Computed values

a-Sr0.9Si0.1O0.94N0.1–single-layer tungsten disulfide interface by dielectric-dependent PBE0 (remark: a learned potential made the glass; this method failed its lab check) -> computed insulator band gap 2.962 eV
osmium diantimonide (110) (Pnnm)/barium titanate (11-20) (R3m) junction by r2SCAN+rVV10 -> ideal work of separation 0.61 J m-2, minimum atom–atom distance between film and substrate 2.10 Å, interface dipole Δ 0.71 eV
ZrOs2 on α-Ga2O3(0001) by r2SCAN with HSE06 band edges (remark: this method failed its lab check) -> n-type barrier height 0.30 eV, p-type barrier height 4.33 eV
titanium trialuminide (101) (I4/mmm)/Zr3GeO8(101) (I-42m) junction by r2SCAN+rVV10 (remark: this method failed a lab check: work of separation) -> ideal work of separation 2.20 J m-2
YLF(112) (scheelite type)/tantalum(110) interface by r2SCAN+rVV10 with HSE06 band edges -> n-type barrier height 3.54 eV
cadmium sulfide (0001)/zirconium monogermanide interface by r2SCAN with HSE06 band edges (remark: this method failed its lab check) -> n-type barrier height -0.27 eV, p-type barrier height 2.43 eV
Zn3Mo2O9(001) (P2_1/m)/calcium tungstate (001) (I4_1/a) junction by r2SCAN+rVV10 -> ideal work of separation 1.07 J m-2, minimum atom–atom distance between film and substrate 2.13 Å, interface dipole Δ -0.14 eV
NbAu2(10-10) (P6/mmm)/strontium manganite (111) (Pm-3m) junction by r2SCAN+rVV10 (remark: this method failed a lab check: work of separation) -> ideal work of separation 3.58 J m-2
dimolybdenum boride (101) (CuAl2 type)/lanthanum(001) interface by r2SCAN+rVV10 -> ideal work of separation 3.42 J m-2, work of adhesion (capped at twice the metal surface energy) 1.68 J m-2, equilibrium wetting angle θ_eq 0 °, interface spacing 1.96 Å
junction between β-(Al0.375Ga0.625)2O3 and β-Al1.25In0.5Ga0.25O3 on β-Ga2O3(001) by a dielectric-dependent hybrid+SOC -> barrier height for electrons going from the first layer to the second layer -0.150 eV, computed E_g(first layer) 5.714 eV, computed E_g(second layer) 5.597 eV
gadolinium scandate (110) (Pnma)/BiGaO3(010) (Pcca) junction by r2SCAN+rVV10 -> ideal work of separation 1.43 J m-2, minimum atom–atom distance between film and substrate 2.11 Å, interface dipole Δ 1.29 eV
crystalline MoWN2 on amorphous HfSiO4 with 7 O/nm² between them by r2SCAN with HSE06 band edges (remark: a learned potential made the glass; doubtful) -> p-type barrier height 3.998 eV